Simulation summary

LaZrTaN3 (space group P2_1/m), substitutional C impurity at the N site (4-fold site), substitution level 1/12 / SevenNet-l3i5 (machine-learned potential) / energy of substitution: 1.78 eV
BaSrCuGe (11-20) (space group R3m), 8.6 Å thick film / DFT-LDA / E_vac − EF: 2.82 eV
V6MnIn (space group Pm-3), Cu substituting for Mn, 1 in 4 / DFT (PBEsol) / energy of substitution: 0.65 eV
CuHg2GaSe4 (space group I-42m), substitutional Cd impurity at the Hg site, substitution level 1/8 / MACE-MPA-0 (machine-learned potential) / energy of substitution: -0.82 eV
MgHg2Se3 (1 0 0) (space group Imm2), 8.6 Å thick film / r2SCAN meta-GGA / surface energy γ: 0.28 J m⁻²
AgI (space group P63mc), neutral I vacancy (site 2 of 2), 32-atom cell / r2SCAN+D3(BJ)-ATM (remark: doubtful: the moment doesn't fit the electron count, so bands are partly filled on this k-mesh) / total spin moment ms of the cell: 0.778 μ_B / largest local magnetic moment (spin contribution): 0.083 μ_B
Ag5ZnSb (space group P4/mmm) / r2SCAN meta-GGA / formation energy: 0.09 eV atom⁻¹
Hf3Fe2In3 (space group P31m), substitutional Ga impurity at the In site, substitution level 1/9 / r2SCAN meta-GGA / energy of substitution: -0.32 eV
ordered RhZn2Ge0.5Si0.5 (11-20) (space group P-6m2), 10.2 Å thick film / r2SCAN meta-GGA (remark: doubtful: the cells may differ in a second way, such as a distortion that only some of them made, so their differences needn't come from the stated change) / surface energy γ: 1.40 J m⁻²
ordered In0.25Ga0.75P0.25As0.75 (0 1 0) (space group P1), 4.0 Å thick film / r2SCAN+D3(BJ)-ATM / E_vac − E_VBM: 5.49 eV
ordered Ga0.5Al1.5BP3 (space group C2), substitutional Si impurity at the P site (next to 2 Al and 2 B), substitution level 1/18 / r2SCAN meta-GGA / total spin moment ms of the cell: 1 μ_B / largest local magnetic moment (spin contribution): 0.158 μ_B
Ti2W2C3 (space group C2/m), (001) surface, 10.3 Å film / HSE06 hybrid DFT / electronic density of states near the Fermi level (within about 0.2 eV): 0.300 states/eV per atom
VFe4Ga3 (space group I4/mmm) / v2-sregTM / electronic density of states near the Fermi level (within about 0.4 eV): 0.796 states/eV per atom / electron spin polarization in an energy window around EF: -43.01 % / largest local magnetic moment (spin contribution): 0.322 μ_B
Sr2HgPBi (space group P-1), Sn substituting for Bi, 1 in 6 / HSE06 hybrid DFT / computed E_gap (HOMO-LUMO): 0.000 eV
SrIrNiZn (space group R3m), neutral vacancy on the Zn sublattice, 32 atoms/cell / r2SCAN meta-GGA / electronic density of states near the Fermi level (within about 0.4 eV): 0.644 states/eV per atom
HfSeHBr, neutral vacancy on the Se sublattice in a sheet, relative to the pure elements, supercell of 36 atoms / DFT (PBEsol) / E_f: 3.13 eV
ordered PbZr0.5Ti0.5O3 (space group Cm), substitutional H impurity at the O site (next to 2 Zr), substitution level 1/18 / MACE-MPA-0 (machine-learned potential) / energy of substitution: 4.06 eV
RhCo2Pt (space group P4/mmm), neutral H interstitial, relative to the pure elements, supercell of 32 atoms / optPBE-vdW (remark: doubtful: it includes the strain energy of another functional's geometry) / E_f: 0.52 eV
ZrSn2S4Se2 (space group C2/m) / rVV10 / incompressibility: 35 GPa
Ca4PdAu3Al4Ge4 (space group R3m) / DFT (PBEsol) / computed band-gap energy: 0.00 eV
La2Zn6Ge3 (space group P-62m), substitutional Ga impurity at the Zn site (7-fold site), substitution level 1/18 / DFT (PBEsol) / energy of substitution: 0.30 eV
Mo3Ir2Cu3 (space group R32), neutral vacancy on the Ir sublattice, relative to the pure elements, supercell of 32 atoms / r2SCAN meta-GGA / E_f: 3.14 eV
AgSeF5 (space group Cc) / r2SCAN meta-GGA / isotropic shear modulus μ (Hill approximation): 6.07 GPa / Hill-averaged Young's modulus: 16.26 GPa / isotropic Poisson ratio (VRH): 0.340
BaMnP (1 0 0) (space group P4/nmm), 7.5 Å thick film / HSE06 hybrid DFT (remark: doubtful) / E_vac − EF: 2.81 eV
Fe5Pt2PdNi2 (space group P4mm) / r2SCAN meta-GGA / formation energy: -0.17 eV atom⁻¹
MgPt2Ga (space group P63/mmc), (11-20) surface, 10.6 Å film / DFT (PBEsol) / surface energy γ: 1.42 J m⁻²
ordered AuAl0.5Ga0.5S2 (space group I222) / r2SCAN+D3(BJ) / incompressibility: 33 GPa
BaZnSn2 (0 0 1) (space group Cmcm), 9.5 Å thick film / r2SCAN meta-GGA / electronic density of states near the Fermi level (within about 0.2 eV): 0.434 states/eV per atom
Hf3Zr2S6Se4 (space group Cm) / MACE-MPA-0 (machine-learned potential) (remark: doubtful: it includes the strain energy of another functional's geometry) / formation energy: -1.47 eV atom⁻¹
Co7Cu3 (space group P-6m2) / MACE-MPA-0 (machine-learned potential) / isotropic shear modulus μ (Hill approximation): 71.04 GPa / Hill-averaged Young's modulus: 187.4 GPa / single-crystal elastic constant C11: 294.2 GPa / single-crystal elastic constant C12: 159.5 GPa / single-crystal elastic constant C13: 84.68 GPa / single-crystal elastic constant C33: 310.9 GPa
CaZnSi (space group P6_3/mmc), neutral Zn on the Ca site, relative to the pure elements, supercell of 24 atoms / DFT (PBEsol) / E_f: 2.73 eV
SrPdTe (space group P6_3/mmc), neutral Pd on the Te site, relative to the pure elements, supercell of 24 atoms / DFT-LDA (remark: doubtful: it includes the strain energy of another functional's geometry) / E_f: 2.85 eV